| compound | symmetry | system | method | remark | result |
|---|---|---|---|---|---|
| β-Ga2O3 | C2/m | Ca on Ga's site next to Ti on Ga's site, charge +1, spin 1/2, on the Ga site with 6 O at a mean 2.00 Å and the Ga site with 6 O at a mean 2.00 Å, about C1 symmetry, nucleus: Ga with 6 O at 1.93 to 2.07 Å, 2.07 Å from the atom with the most spin | DD-PBE0 on HSE06 geometries | - | ⁶⁹Ga quadrupole coupling constant 15.7 MHz; Voronoi spin population of the atom -0.005 electrons |
| gallium nitride (GaN) | - | F<sub>N</sub>–P<sub>N</sub> complex, charge +1, spin 1/2, about C1 symmetry, nucleus: Ga with 2 N at 1.92 Å and 1 P at 2.23 Å, with the most spin | HSE06 | this charge is never the stable one | ⁶⁹Ga quadrupole coupling constant 39.1 MHz; η<sub>EFG</sub> 0.40; Voronoi spin population of the atom 0.321 electrons; s-orbital spin population in the atom's PAW sphere 0.067 electrons; l = 1 component of the spin population in the atom's PAW sphere 0.134 electrons; d-orbital spin population in the atom's PAW sphere 0.007 electrons |